| crystal | symmetry | method | result |
|---|---|---|---|
| FeGa2SnO6 | P1, No. 1 | DFT-HSE06 | computed band gap 1.15 eV |
| C18H16N2 | P21/c | r²SCAN+rVV10 | ΔE_hull 154 meV atom⁻¹; cohesive energy Ec 5.18 eV atom⁻¹; volumetric mass density 1.36 g/cm^3 |